Simulation summary

compound  space group  system  functional  remark  result
alpha-GaN  -  Co at an interstitial site, charge +1, spin 1, about C3v symmetry, nucleus: N with 4 Ga at 1.94 to 1.96 Å, 5.55 Å from the atom with the most spin, mean of 3 alike  HSE  -  isotropic part of the nitrogen-14 hyperfine tensor 0.52 MHz; dipolar hyperfine coupling T of ¹⁴N (A∥ = A_iso + 2T) 0.09 MHz; CQ(¹⁴N) 0.07 MHz; Voronoi spin population of the atom 0.003 electrons; p-orbital spin population in the atom's PAW sphere 0.002 electrons
β-Si3N4  P63/m  interstitial Fe, charge 0, spin 1, about S6 symmetry, nucleus: N with 3 Si at 1.73 Å, 3.3 Å from the atom with the most spin, mean of 6 alike  r2SCAN on HSE06 geometries  in a test radical the isotropic part was over 25% off the all-electron value  isotropic part of the nitrogen-14 hyperfine tensor -1.89 MHz; dipolar hyperfine coupling T of ¹⁴N (A∥ = A_iso + 2T) 0.11 MHz
wurtzite AlN  P63mc  O on N's site next to interstitial H, charge +1, spin 1/2, about Cs symmetry, nucleus: N with 4 Al at 1.87 to 1.90 Å, 2.33 Å from the atom with the most spin, mean of 2 alike  DD-PBE0 on HSE06 geometries  this charge is never the stable one  isotropic part of the nitrogen-14 hyperfine tensor 8.49 MHz; dipolar hyperfine coupling T of ¹⁴N (A∥ = A_iso + 2T) 3.43 MHz; CQ(¹⁴N) 0.21 MHz; Voronoi spin population of the atom 0.061 electrons
BN  F4̄3m  B interstitial, charge 0, spin 1/2, about C2v symmetry, nucleus: N with 4 B at 1.52 to 1.58 Å, 2.23 Å from the atom with the most spin, mean of 4 alike  HSE  -  isotropic part of the nitrogen-14 hyperfine tensor 8.80 MHz; dipolar hyperfine coupling T of ¹⁴N (A∥ = A_iso + 2T) 1.19 MHz; CQ(¹⁴N) -0.80 MHz; nuclear quadrupole coupling asymmetry η 0.51; Voronoi spin population of the atom 0.019 electrons; net s-electron spin within the atom's projector augmented-wave sphere 0.003 electrons
sinoite (Si₂N₂O)  -  Si vacancy, charge -3, spin 1/2, about C1 symmetry, nucleus: N with 2 Si at 1.63 to 1.64 Å, 2.77 Å from the atom with the most spin  DD-PBE0 on HSE06 geometries  -  isotropic part of the nitrogen-14 hyperfine tensor 31.8 MHz; dipolar hyperfine coupling T of ¹⁴N (A∥ = A_iso + 2T) 7.79 MHz; CQ(¹⁴N) -1.16 MHz; Voronoi spin population of the atom 0.155 electrons
α-Al₂O₃  R3̄c  N–N defect pair (N_O–N_O), charge +2, spin 1, about C1 symmetry, nucleus: N with 1 N at 1.28 Å and 3 Al at 2.01 to 2.12 Å, part of the defect, 1.28 Å from the atom with the most spin  PBEsol on HSE06 geometries  -  isotropic part of the nitrogen-14 hyperfine tensor 4.31 MHz; dipolar hyperfine coupling T of ¹⁴N (A∥ = A_iso + 2T) -9.97 MHz; CQ(¹⁴N) -1.30 MHz; Voronoi spin population of the atom 0.742 electrons
cubic diamond (C)  -  nitrogen–vacancy centre (N_C–V_C), charge -2, spin 1/2, about Cs symmetry, nucleus: N with 3 C at 1.46 Å, part of the defect, 2.73 Å from the atom with the most spin  PBEsol on HSE06 geometries  -  isotropic part of the nitrogen-14 hyperfine tensor -1.88 MHz; dipolar hyperfine coupling T of ¹⁴N (A∥ = A_iso + 2T) -0.15 MHz; CQ(¹⁴N) -6.99 MHz; Voronoi spin population of the atom 0.006 electrons
rutile SnO₂  P4₂/mnm  N-for-O substitution, charge +1, spin 1, about Cs symmetry, nucleus: N with 3 Sn at 2.14 to 2.43 Å, part of the defect and with the most spin  r2SCAN on HSE06 geometries  this charge is never the stable one; in a test radical the isotropic part was over 25% off the all-electron value  isotropic part of the nitrogen-14 hyperfine tensor 42.8 MHz; dipolar hyperfine coupling T of ¹⁴N (A∥ = A_iso + 2T) -19.0 MHz